Simulation summary

When the reaction (O)2Al(OiPr)* + H2O → (O)2Al(OH)* + iPrOH (co-reactant's ligand exchange; following O-H* + AlMe2(OiPr) → O-AlMe(OiPr)* + CH4 and then O-H* + O-AlMe(OiPr)* → (O)2Al(OiPr)* + CH4; the grafted Al is bonded to two O, one OH and one Si of the surface) on amorphous SiO2 surface with 4.1 OH groups per square nanometer (simulation box cross-sectional area: 1.45 nm2) is calculated with r2SCAN+rVV10 (remark: one patch of a glass that a learned potential made), the position of the slab's highest filled level on the vacuum scale prior to the reaction step is -7.18 eV, the vacuum-referenced LUMO level of the slab prior to the reaction is -1.46 eV and the change in outward dipole moment per cell from the initial surface to the transition state is -0.07 e Å.